First-principles data

When rhombohedral CuAlP2Se6 (space group R3, rhombohedral) is calculated with r2SCAN+rVV10, the enthalpy of formation is -0.36 eV/atom.